Computed values

Compound & System & Method & Remark & Result \\
\hline
elementary step SiHF3* + * → SiF3* + H* on Mo(110) & - & harmonic transition-state theory on r2SCAN+rVV10//rev-vdW-DF2 & the same calculation in rev-vdW-DF2 missed its lab check on barriers; it probably has a faster way to split; no saddle, as the path falls straight to the products & log10(k_1/s⁻¹), forward step, T = 200 °C 12.1; log10(k_1/s⁻¹), forward step, T = 300 °C 12.1; log10(k_1/s⁻¹), forward step, T = 400 °C 12.2; log10(k_rev/s⁻¹) at 300 °C, per site at unit coverages -2.6; log10 of the reactive sticking coefficient at 300 °C -0.5 \\
a Si dangling bond (backed by three C) near the interface of SiO2 on the polar faces of 4H-SiC (model 3) & 0.6 Å into the 4H-SiC from interface 1, the Si face, (0001), of 4H-SiC against SiO2, total charge +1, reaction: Si-H + H in a bond of the channel → bare Si + H2 & HISS + transition-state theory with a kT/h prefactor & one path at one site in one model; the same calculation in HSE06 missed its lab check & log10(k_forward [s⁻¹]), ZPE included, at 125 °C -2.0; log10(k_forward [s⁻¹]), ZPE included, at 400 °C 4.3; log10 of the backward rate constant in s⁻¹, including ZPE correction, at 125 °C -1.5; log10 of the backward rate constant in s⁻¹, including ZPE correction, at 400 °C 4.6 \\
amorphous InGaZnO4 (cooled at 270 K/ps) & Ga atom (bonded to 5 O at 1.83 to 2.17 Å), defect-free, quenched sample 1 & HSE06 on r2SCAN geometries & such values missed their lab check; a learned potential made the glass & C_Q(⁷¹Ga) -16.9 MHz \\
EI fragmentation CaI + e⁻ → I⁺ + Ca + 2e⁻ in the gas phase & - & CCSD(T)//ωB97X-D3(BJ) & not checked against measurements & thermodynamic threshold (T = 0 K) 12.92 eV \\